Computed values

At the r2SCAN+rVV10 level, a surface Mg atom (bonded to 5 O, and to Cl of the adsorbate; level with the adsorbate-free surface's top heavy atom) beside intact adsorbed SiMe3Cl on MgO(100) (clean surface) (coverage 0.71 per nm²) (remark: at best metastable, as a reacted form is lower) shows a shortest Mg–O bond length of 2.10 Å, a maximum Mg–O bond length of 2.13 Å and a Mg–Cl(ads) bond length of 2.82 Å.